Simulation summary

Crystal & Case & Method & Remark & Peak cross-section of the O K-edge absorption (1st of 3 peaks) [Mb] & Peak cross-section of the O K-edge absorption (2nd of 3 peaks) [Mb] & Peak cross-section of the O K-edge absorption (3rd of 3 peaks) [Mb] \\
\hline
a-InGaZnO$_{4}$ & O atom (neighbours Ga at 1.91 Å (which has 4 O), Zn at 2.02 Å (4 O), In at 2.04 Å (5 O), In at 2.41 Å (6 O)), pristine, quenched model 3, 1 eV broadening, energies calibrated against the measured ZnO peak & LAK with a full core hole on r2SCAN geometries & not checked against measurements; a learned potential made the glass & 0.87 & 0.82 & 0.83 \\